DFT results

Zr2Se3Te in C2/m, sheet, 2 layers; rVV10; workfunction 5.18 eV
Pt2PdB in Cmcm, (100) surface, 6.7 Å film; PBEsol; workfunction 5.29 eV
PtVMoSe$_{6}$, neutral Se monovacancy (next to 2 Mo and 1 Pt) in a sheet, 27-atom cell; r²SCAN (remark: doubtful); workfunction 5.35 eV
TaIrZn$_{2}$ in F-43m, (110) surface, 13.1 Å film; WC (remark: doubtful: the cells may differ in a second way, such as a distortion that only some of them made, so their differences needn't come from the stated change); workfunction 4.78 eV
NbWMo, (110) slab, about 8 Å thick ({10-10} on the underlying hexagonal axes), with Co for the outermost W; r²SCAN; workfunction 3.72 eV
Y3Au5 in P-62m, (10-10) surface, 18.9 Å film; HSE06; workfunction 3.38 eV
Ca$_{4}$Mg in I4/m, (110) surface, 13.6 Å film; LDA; workfunction 2.91 eV
TmAuSn in F-43m, (110) surface, 4.7 Å film; LDA+U (remark: doubtful); workfunction 3.71 eV
CaMg$_{2}$Ir in Cmcm, (100) surface, 10.6 Å film; r²SCAN+SOC; workfunction 3.36 eV
Mg$_{4}$ZnSn$_{3}$ in P4/mmm, (110) surface, 11.3 Å film; r²SCAN; workfunction 3.90 eV
Fe6Co in R-3m, (0001) surface, 5.7 Å film; BEEF-vdW; workfunction 4.24 eV
Ti$_{4}$WRu$_{3}$ in P4/mmm, (110) surface, 8.6 Å film; PBEsol; workfunction 4.66 eV
PdCu$_{3}$ in P6$_{3}$/mmc, (10-10) surface, 9.0 Å film; r²SCAN+D3(BJ); workfunction 4.86 eV
TiMo3 in P21/m, (010) surface, 4.4 Å film; PBEsol; workfunction 4.56 eV
Mg5HfAg4 in P4/mmm, (110) surface, 8.9 Å film; MS-PBEl; workfunction 3.83 eV
RhPtPd2Ga2 in Pmc21, (110) surface, 10.8 Å film; SG4; workfunction 4.65 eV